Task: estimate the PET-MAD-S 1.6 (machine-learned potential) result for Ga2PSb (R3m).
Answer: formation energy -0.29 eV/atom

Task: estimate the SevenNet-l3i5 (machine-learned potential) result for rhombohedral ZnZrO3 (R3c, #161).
Answer: formation energy -2.49 eV/atom

Task: estimate the MACE-MPA-0+D3(BJ) (machine-learned potential) result for trigonal Mg2Zn4Se3Te3 (P3m1, #156).
Answer: formation energy -0.66 eV/atom

Task: estimate the PBEsol result for tetragonal Cd2Mn3O5 (I4/mmm, #139).
Answer: formation energy -1.11 eV/atom

Q: What does r2SCAN give for monoclinic SnGe4C (P21, #4)?
A: The formation energy is 0.31 eV/atom.

Q: What does PBE give for Cu3Au-type FeAu3 (remark: not the ground state)?
A: The formation energy is 0.19 eV/atom.

Q: What does PBE+D3(BJ) give for trigonal ordered TiS0.5Se0.75Te0.75 (P3m1, #156)?
A: The formation energy is -1.03 eV/atom.

Q: What does PBE give for tetragonal RuNiAl2 (P4/mmm, #123)?
A: The formation energy is -0.69 eV/atom.

Q: What does PBEsol give for rhombohedral MgSnAs2 (R3m, #160)?
A: The formation energy is -0.22 eV/atom.

Task: estimate the PET-MAD-S 1.6 (machine-learned potential) result for trigonal In2Ga3BSb6 (P3m1, #156).
Answer: formation energy -0.02 eV/atom

Experiment gives HfSi (Pnma) a formation enthalpy of -142 kJ/mol (298 K).
Q: What does PBE give for HfSi (P63/mmc) (started as wurtzite)?
A: The formation energy is -0.15 eV/atom.

Q: What does optB88-vdW give for trigonal Pb2GeGa5 (P3m1, #156) (remark: doubtful: it includes the strain energy of another functional's geometry)?
A: The formation energy is 0.12 eV/atom.

Task: estimate the vdW-DF-cx result for tetragonal SnAl4 (I4/mmm, #139) (remark: doubtful: it includes the strain energy of another functional's geometry).
Answer: formation energy 0.08 eV/atom

Q: What does PBE give for tetragonal ordered TiW0.5Mo0.5Al6 (P4/mmm, #123) (remark: doubtful: it includes the strain energy of another functional's geometry)?
A: The formation energy is -0.32 eV/atom.

Q: What does r2SCAN give for hexagonal Sc3Ru2 (P63/m, #176)?
A: The formation energy is -0.32 eV/atom.

Task: estimate the rev-vdW-DF2 result for hexagonal CaZnGeBi2 (P-6m2, #187).
Answer: formation energy -0.13 eV/atom